Calculated properties

Task: estimate the r²SCAN result for Pd3Ag7 [C2/m].
Answer: C46 8.3 GPa

Task: estimate the r²SCAN result for W3Co3N [Fd-3m].
Answer: μ_W 0.08 Bohr magnetons

Q: What does r²SCAN give for SrNiCuSi [P63mc]?
A: The E_f is -0.41 eV per atom.

Task: estimate the r²SCAN result for LiEu2Al(CN2)4 [C2/c].
Answer: E_f -0.79 eV per atom

Task: estimate the r²SCAN result for Ga2O(PO4) [P-1].
Answer: m*h (22° off [110]) 2.7 m0, m*h (8° off [1−10]) 6.1 m0 and hole effective mass at 13 degrees from the direction perpendicular to the ab plane 11 m0

Task: estimate the r²SCAN result for CsLaTiO4 [P21/m].
Answer: electron DOS mass mde 0.94 m0, effective density of states at the conduction band edge at 300 K 2.3e+19 cm^-3, E_CB2 − E_CB1 0.15 eV, effective mass (holes) 15 m0, hole density-of-states effective mass 19 m0 and hole effective density of states (Nv) at 300 K 2.1e+21 cm^-3

Q: What does HSE give for K2USbO6 [Fm-3m]?
A: The calculated smallest valence-to-conduction band separation at the same k-point is 3.57 eV.

Q: What does r2SCAN+rVV10 give for SrYAgTe3 [P21/m]?
A: The electron effective mass is 0.42 m0.

Task: estimate the r²SCAN result for Ca2Ag2Sn3 [Cmcm].
Answer: number of 4d electrons per silver atom in filled states 9.8, DOS-weighted average of E − EF over occupied Ag 4d states -5.03 eV, number of 5s electrons per tin atom in filled states 1.6, DOS-weighted average of E − EF over occupied Sn 5s states -7.40 eV, number of 5p electrons per tin atom in filled states 3.4 and DOS-weighted average of E − EF over occupied Sn 5p states -2.34 eV

Q: What does r²SCAN give for MgTiIrIn [P4mm]?
A: The bulk modulus B is 97 GPa.

Task: estimate the r²SCAN result for HfMnCo4 [F-43m].
Answer: logarithmic volume derivative of the magnetic moment 0.90 and bulk modulus of elasticity 173 GPa

Task: estimate the r²SCAN result for LaBi2O4Se [P4/mmm].
Answer: density of states at the Fermi level with spin-orbit coupling 0.20 per eV per atom